Calculated properties

With PW6B95-D3(BJ)//ωB97X-D3(BJ), we obtain for the product adduct in the gas-phase ligand-exchange reaction of In(CH₃)₃ with SiH₂Cl₂ to give In(CH₃)₂Cl and SiH₂ClCH₃ (singlet state) (remark: not checked against measurements) an enthalpy relative to the separated reactants at 298 K of -111.5 kJ/mol. Calculations on the intermediate in the aqueous cleavage of the Si-O bond of Si(C3H7)(OH)2-OSiH3 (a cluster model of a low-k film or a silane's monolayer) by water (helped by H3PO4) (3 further explicit waters, etchant at 1 mol/L, associative path; at this point: adduct) with ωB97M-V/SMD//B3LYP-D4 yield a WBI of the Si–O bond to the leaving group of 0.60, an IAO charge on the central Si atom of 1.78 e and an IAO atomic charge on the departing O atom of -1.03 e. With r2SCAN meta-GGA, we obtain for an O atom (bonded to 1 In, 1 Ga and 1 Zn at 1.85 to 2.11 Å) in a-InGaZnO₄ at a low density of 5.24 g/cm³ (defect-free quenched configuration #2) (remark: such values missed their lab check; a learned potential made the glass) a ¹⁷O QCC (C_Q) of 6.47 MHz and an EFG tensor asymmetry of 0.66. Calculations on tricarbonyl(1,3-cyclohexadiene)ruthenium adsorbed on a full inhibitor layer of aniline (bound by aniline → C6H6N* + ½ H2; 1.9 per nm²) on clean (0001) surface of ruthenium (1.57 nm² supercell, gas pressure 10 Pa) with transition-state theory on optB88-vdW//r²SCAN+rVV10 (remark: not checked against measurements; with estimated vibrations) yield a log10 of the fractional coverage of physisorbed or chemisorbed intact molecules in equilibrium with the gas at 250 °C, not counting reactions of -5.7. Calculations on the gas-phase reaction BCl2(NEtMe) → BHCl2 + MeN=CHMe with PBE0-D3(BJ) (remark: not checked against measurements) yield a ΔH‡ (298 K), one step of 235.9 kJ/mol and a ΔS^‡ for one step at 298 K, 1 bar of -6 J/(mol K). With HSE06 hybrid DFT, we obtain for the iron interstitial complexed with a substitutional indium dopant in Si (charge 0, spin 3/2, about C2v symmetry, nucleus: Si with 4 Si at 2.35 to 2.36 Å, 4.57 Å from the atom with the most spin, mean of 2 alike) (remark: the isotropic part lacks core polarization) a ²⁹Si principal hyperfine coupling constant (smallest in magnitude) of -2.77 MHz, a ²⁹Si principal hyperfine coupling constant (intermediate in magnitude) of -2.88 MHz and a largest-magnitude principal value of the ²⁹Si hyperfine tensor of -3.82 MHz. With RPBE//rev-vdW-DF2, we obtain for the loss of one H atom from adsorbed CH₂CH to the Cu(111) surface, leaving C₂H₂* and H* an activation barrier relative to the adsorbed reactant of 0.97 eV. With harmonic transition-state theory on RPBE//rev-vdW-DF2, we obtain for Ta(NH₂)F₂* isomerization to Ta(HF)(NH)F* on ε-TaN(101̄1) (N termination) a log10 of the rate constant of the forward reaction in s⁻¹ at 200 °C of -6.4, a log10 of the rate constant of the forward reaction in s⁻¹ at 300 °C of -2.9, a log10 of the rate constant of the forward reaction in s⁻¹ at 400 °C of -0.4 and a log10 k_r (s⁻¹) for the reverse reaction at 300 °C of 9.1. Calculations on an unsupported 6-cation-layer HfO₂ (001) slab cleaved from the monoclinic P21/c phase (2×1 cell, bare, doped with 2 Al for Hf and 1 O vacancy per 53 Å² cell, dopants in the middle layers) with r²SCAN+rVV10 (remark: not checked against measurements) yield a ΔE_sol vs. corundum and monoclinic HfO₂ of 1.440 eV per Al and a doping-induced change in vacuum-level offset (absolute value) of 0.21 eV. With r²SCAN+rVV10//rev-vdW-DF2, we obtain for Rh₂Si(102) (Pnma) (outer planes as cut: Rh/Rh/Si/Si at depths of 0.0/0.5/0.7/0.9 Å, axes: 5.5 × 3.9 × 7.4 Å) (remark: not checked against measurements) a work function of 4.82 eV. Calculations on HCl on the hydroxylated (1̄11) facet of monoclinic-phase ZrO₂ bearing 4.5 bridging OH nm⁻² (coverage 0.75 per nm², reacted: split into Cl (on Zr) and H (on O), 1 Cl-H bond opened) with ωB97M-V//r²SCAN+rVV10 (remark: not checked against measurements) yield a reaction energy for chemisorption from the gas, with reaction at the surface (negative = exothermic) of -1.81 eV. With HSE06 on r²SCAN geometries, we obtain for the perfect 0° (screw) dislocation in BP (F4̄3m) (Burgers vector 1/2⟨110⟩, line along ⟨110⟩, core structure: glide set, reconstructed with a double period, dipole array with cores 16 Å apart) (remark: not checked against measurements) a total dislocation energy per unit length, core plus elastic of 1.733 eV/Å.